DFT results

optB86b-vdW on r2SCAN geometries gives Pt on the C site in Ti2AlC (space group P6_3/mmc) (remark: not checked against measurements) a Pt impurity formation energy, referenced to bulk Pt and diamond of 5.13 eV.
PBE0-D3(BJ) on r2SCAN+rVV10 geometries gives one Kr atom in Sc2O3 with an amorphous structure (lowest-energy site in one cell, centered 2.29 Å from the nearest atom of the pristine glass, shortest contact Kr–Sc 2.64 Å) (remark: not checked against measurements; a learned potential made the glass; bonds of the glass change) a dissolution energy (referenced to the free gas, negative if favorable) of 2.12 eV.
r2SCAN meta-GGA gives the V_Ti–F complex in Ti2AlN (space group P6_3/mmc) (F adjacent to 1 Al and 2 Ti, including the cost of creating the Ti vacancy, relative to gas-phase F2 and pure titanium) (remark: not checked against measurements) an E_sol (no ZPE) of -0.02 eV and a ZPE-corrected solution energy of 0.02 eV.
PBEsol on r2SCAN geometries gives Ru on Pd's site in Pd2Si (space group P-62m) (the lowest of the inequivalent sites, rich limits set by the pure elements or spontaneous vacancies, ignoring other compounds) (remark: not checked against measurements) a heat of solution of bulk ruthenium at the Pd-rich limit of 0.96 eV and a heat of solution of bulk ruthenium at the Si-rich limit of -0.19 eV.
RPBE on r2SCAN geometries predicts that interstitially incorporated V in amorphous WSi2 (relaxed from the largest voids, site-averaged) (remark: not checked against measurements; a learned potential made the glass) has an insertion energy relative to bulk V of -0.60 eV.
PBEsol on r2SCAN geometries predicts that interstitial Nb in Mo3Si (space group Pm-3n) (remark: not checked against measurements; it pushes an atom of Mo off its site) has a heat of solution of Nb from bulk niobium of 7.33 eV.
rev-vdW-DF2 on r2SCAN+rVV10 geometries gives one H2O molecule in TiSi2O6 with an amorphous structure (lowest-energy site in one cell, centered 2.28 Å from the nearest atom of the pristine glass, shortest contact H–O 1.63 Å) (remark: not checked against measurements; a learned potential made the glass; bonds of the glass change) a dissolution energy (referenced to the free gas, negative if favorable) of -1.25 eV.
PBEsol on r2SCAN geometries predicts that interstitially incorporated Ag in amorphous La2O3 (charge q = +1, EF − E_VBM = Eg/2, mean of the per-cell minimum-energy sites) (remark: not checked against measurements; a learned potential made the glass; the glass settled further in some cells) has an insertion energy relative to bulk Ag of 0.92 eV and a solution energy relative to a free silver atom of -2.17 eV.
RPBE on r2SCAN geometries gives Cd on the C site in W2C (ditungsten carbide) (space group P-31m) (lowest-energy inequivalent site) (remark: not checked against measurements) a Cd impurity formation energy, referenced to bulk Cd and diamond of 7.25 eV.
PBEsol on r2SCAN geometries predicts that Bi on N's site in TaN (space group P-62m) (rich limits set by the pure elements or spontaneous vacancies, ignoring other compounds) (remark: not checked against measurements; may not be converged with the cell's size) has a heat of solution of bulk bismuth at the Ta-rich limit of 10.16 eV and a heat of solution of bulk bismuth at the N-rich limit of 12.85 eV.
r2SCAN meta-GGA gives interstitially incorporated Sr in amorphous Ta2O5 (charge q = +2, EF − E_VBM = Eg/2, mean of the per-cell minimum-energy sites) (remark: not checked against measurements; a learned potential made the glass) an insertion energy relative to bulk Sr of -6.09 eV and a solution energy relative to a free strontium atom of -7.92 eV.
r2SCAN meta-GGA predicts that N trapped at a vacancy of P in MoP (space group P-6m2) (N next to 6 Mo, including the vacancy's formation, N taken from NH3 with release of H2, removed P referred to the pure element) (remark: not checked against measurements) has an E_sol (no ZPE) of 3.15 eV and a ZPE-corrected solution energy of 2.68 eV.